Calculated properties

- cubic perovskite barium stannate, neutral V_Ba defect, calculated in a cell of 40 atoms: DFT (PBEsol) mean outward relaxation of the nearest neighbours around the defect 0.119 Å, maximum displacement of a host atom from its unrelaxed position 0.119 Å
- CdZn2S3 (P3m1), neutral V_Zn defect (site 1 of 2), calculated in a cell of 24 atoms: r2SCAN meta-GGA mean outward relaxation of the nearest neighbours around the defect -0.025 Å, maximum displacement of a host atom from its unrelaxed position 0.200 Å
- Li2MgPb (P6_3/mmc), neutral V_Mg defect, calculated in a cell of 24 atoms: r2SCAN meta-GGA mean outward relaxation of the nearest neighbours around the defect -0.157 Å, maximum displacement of a host atom from its unrelaxed position 0.177 Å
- LuCu4Al8 (Immm), neutral Al_Cu defect, calculated in a cell of 26 atoms: DFT (PBE) mean outward relaxation of the nearest neighbours around the defect 0.040 Å, maximum displacement of a host atom from its unrelaxed position 0.066 Å
- SrMg2 (P6_3/mmc), neutral V_Sr defect, calculated in a cell of 36 atoms: DFT-LDA mean outward relaxation of the nearest neighbours around the defect -0.008 Å, maximum displacement of a host atom from its unrelaxed position 0.219 Å
- Li4Ag2InBi (R3m), neutral Ag vacancy (next to 1 Bi, 3 In and 10 Li), 32-atom cell: DFT (PBEsol) mean outward relaxation of the nearest neighbours around the defect -0.004 Å, maximum displacement of a host atom from its unrelaxed position 0.126 Å
- gamma-gallium selenide (R3m), neutral V_Ga defect (site 2 of 2), 28-atom supercell at -1% (0001) epitaxial strain: PBE+D3(BJ) mean outward relaxation of the nearest neighbours around the defect -0.363 Å, maximum displacement of a host atom from its unrelaxed position 1.255 Å
- GaAlO3 (P1), neutral V_Ga defect (6-fold site), calculated in a cell of 30 atoms: DFT (PBE) mean outward relaxation of the nearest neighbours around the defect 0.164 Å, maximum displacement of a host atom from its unrelaxed position 0.321 Å